{"compound": "Y2Au4Zn", "space_group": "C2/m", "method": "r2SCAN", "volume [Å^3/atom]": 20.7}
{"compound": "YMgIr", "space_group": "P-62m", "method": "r2SCAN", "width of the hyperbolic region [eV]": 0.00, "⟨ε2^inter⟩ (800–2500 nm)": 38}
{"compound": "hexagonal UCeH2Br4", "space_group": "P-6m2", "method": "r2SCAN+rVV10", "shortest Ce–H bond length [Å]": 2.31, "shortest U–H bond length [Å]": 2.31, "shortest U–Br bond length [Å]": 3.02, "shortest Ce–Br bond length [Å]": 3.03}
{"compound": "orthorhombic Pd3RhY4", "space_group": "Pmm2", "method": "r2SCAN", "lightness (L*)": 77, "CIELAB a* (+ red, − green)": 0.00, "b* value": 4, "C* (CIELAB color)": 4}
{"compound": "orthorhombic AuRuNb", "space_group": "Cmcm", "method": "r2SCAN", "σ_abs/V for a small spherical nanoparticle in water at λ = 400–700 nm [μm²/μm³]": 8.0, "σ_abs/V for a small spherical nanoparticle in water at λ = 700–1350 nm [μm²/μm³]": 2.8}
{"compound": "orthorhombic YSr3Te4", "space_group": "Cmmm", "method": "r2SCAN+rVV10", "interband ε2 at 3 eV": 1.5, "interband ε2 at 5 eV": 7.6}
{"compound": "monoclinic EuKGeS4", "space_group": "P21", "method": "r2SCAN+rVV10", "local magnetic moment on Eu [μ_B]": 6.35}
{"compound": "orthorhombic Zn4CuFe", "space_group": "Cmmm", "method": "r2SCAN", "density of states at the Fermi level [per eV per atom]": 0.30}
{"compound": "monoclinic C10H8Dy2N4O14S", "space_group": "C2/c", "method": "r2SCAN+rVV10", "remark": "4f levels left out", "hull distance [meV atom⁻¹]": 103, "density [g/cm^3]": 3.03}
{"compound": "orthorhombic La4SbP2", "space_group": "Cmcm", "method": "r2SCAN+rVV10", "formation energy [eV/atom]": -1.50}
{"compound": "AgAu(CN)4", "space_group": "P2/c", "method": "r2SCAN", "2p orbital population per N atom (occupied states)": 3.6, "nitrogen 2p band centre (filled states only, valence band top at zero) [eV]": -3.50}
{"compound": "Rb2C2O4", "space_group": "Pbam", "method": "r2SCAN", "4p orbital population per Rb atom (occupied states)": 6.0, "rubidium 4p band centre (filled states only, valence band top at zero) [eV]": -9.19, "2p orbital population per C atom (occupied states)": 1.9, "carbon 2p band centre (filled states only, valence band top at zero) [eV]": -6.08, "2p orbital population per O atom (occupied states)": 4.8, "oxygen 2p band centre (filled states only, valence band top at zero) [eV]": -2.91}
{"compound": "orthorhombic Al6Tc", "space_group": "Cmcm", "method": "r2SCAN", "formation energy [eV/atom]": -0.28}
{"compound": "tetragonal Mn5TaSc2B2", "space_group": "P4/mbm", "method": "r2SCAN", "plasma frequency [eV]": 3.03, "r.m.s. Fermi speed [×10⁵ m/s]": 3.11, "electrical resistivity times electron MFP [×10⁻¹⁶ Ω m²]": 18.9, "minimum unscreened plasma frequency [eV]": 1.70, "Drude plasma energy (maximum over directions) [eV]": 4.67, "ρλ along the most favorable axis [×10⁻¹⁶ Ω m²]": 8.72}
{"compound": "Y3Mg3CuSn2", "space_group": "P-62m", "method": "r2SCAN", "theoretical band gap including spin-orbit coupling [eV]": 0.00}
{"compound": "tetragonal RhCo2FeN", "space_group": "P4/mmm", "method": "r2SCAN", "PDOS(EF) of iron 3d orbitals per eV per atom of Fe": 0.42, "PDOS(EF) of cobalt 3d orbitals per eV per atom of Co": 0.79, "PDOS(EF) of rhodium 4d orbitals per eV per atom of Rh": 0.75, "PDOS(EF) of nitrogen 2p orbitals per eV per atom of N": 0.15}